Within r2SCAN+rVV10, PCl₃ on clean NiSi(010) (Pnma setting, b the shortest axis) (coverage 0.89 per nm², intact) (remark: the thin slab distorts; the surface is metastable, as it has a lower form; at best metastable, as a reacted form is lower in r2SCAN+rVV10) is found to have a shortest interfacial P-Si bond, adsorbate P to substrate Si of 2.39 Å, a shortest interfacial Cl-Ni bond, adsorbate Cl to substrate Ni of 2.25 Å and a largest adsorption-induced change in P-Cl bond length of 0.331 Å.
adsorbed P2 on Si-terminated Mo₃Si(110) was studied in rev-vdW-DF2 (remark: a bond is so stretched that an adsorbate may be little more than its pieces), where its nearest-neighbour P_ads–Si_surf distance equals 2.29 Å and its nearest-neighbour P_ads–Mo_surf distance equals 2.48 Å.
surface-bound PF₂ on silicon-terminated tetragonal MoSi₂(112) was studied in rev-vdW-DF2, where its nearest-neighbour P_ads–Si_surf distance equals 2.35 Å and its F–P bond length in the adsorbate equals 1.62 Å.
Within rev-vdW-DF2, P adatom on Si-terminated PtSi(011) (b < a < c setting) is found to have a nearest-neighbour P_ads–Si_surf distance of 2.22 Å and a nearest-neighbour P_ads–Pt_surf distance of 2.47 Å.
Within rev-vdW-DF2, PH adsorbed on Ru/Si-terminated CsCl-type RuSi(110) is found to have a nearest-neighbour P_ads–Si_surf distance of 2.25 Å, a nearest-neighbour P_ads–Ru_surf distance of 2.38 Å, a nearest-neighbour H_ads–Ru_surf distance of 1.77 Å and a P–H bond length in the adsorbate of 1.64 Å.